trigonal BeZn3Te4 (space group P3m1) (applied [1-100]–[0001] shear of +1.8%) was studied in PET-OMat-S (machine-learned potential), where its E(ε) − E(0) equals 0.563 meV/atom and its τ equals 0.361 GPa. Within PET-OMAD-S (machine-learned potential), monoclinic Cd3Zn3S5Se (space group Cm) ((001) biaxial strain, ε_∥ = +1%, ε_⊥ = 0) is found to have an E(ε) − E(0) of 2.040 meV/atom and a mean in-plane normal stress in the tension-positive convention of 1.417 GPa. tetragonal Hf3Ge2 (space group P4/mbm) (-2% isotropic strain within the (110) plane) was studied in CHGNet 0.3.0 (machine-learned potential), where its E(ε) − E(0) equals 6.104 meV/atom and its mean in-plane normal stress in the tension-positive convention equals -2.696 GPa. Ti4GaAl3 (space group Pmmm) (+1.5% biaxial strain in the (010) plane) was studied in LDA (remark: doubtful: it includes the strain energy of another functional's geometry), where its E(ε) − E(0) equals 18.68 meV/atom. K2NiF4-type Ba2ZrO4 (+1.5% axial strain in the [110] direction) was studied in PBE, where its E(ε) − E(0) equals 1.708 meV/atom and its uniaxial normal stress (compression negative) equals 2.189 GPa. CdZn2S3 (space group P3m1) (-3.6% uniaxial strain along [1-100]) was studied in TPSS, where its E(ε) − E(0) equals 7.520 meV/atom and its uniaxial normal stress (compression negative) equals -2.333 GPa. A sheet of VCrCl6 (uniaxial ΔL/L_0 = +1% along the in-plane direction orthogonal to a shortest lattice vector) was studied in PET-OMat-S (machine-learned potential), where its E(ε) − E(0) equals 0.379 meV/atom and its uniaxial membrane stress (negative in compression) equals 0.288 N/m. Within PET-MAD-S 1.6 (machine-learned potential), monoclinic GeCN2O (space group P2_1) (applied [100]–[010] shear of +2.25%) is found to have an E(ε) − E(0) of 1.724 meV/atom and a τ of 2.536 GPa.